First-principles data

crystal & system & theory & EA [eV] \\
\hline
P & substitutional germanium (Ge_P) in a sheet, on 1 of 32 sublattice sites & DFT-PBEsol & 5.3 \\